Computed values

Compound; Space group; System; Functional; Energy relative to the I212121 order [meV/atom]
monoclinic GeSSe; Cc; -; DFT-LDA; 0.277
monoclinic SiGe; Cm; -; r2SCAN meta-GGA; 1.101
triclinic GaAgSSe; P1; P1-ordered, unlike-pair fraction 67%; PET-OMAD-S (machine-learned potential); -1.405
BeSiCO; Pmm2; -; DFT (PBEsol); 9.601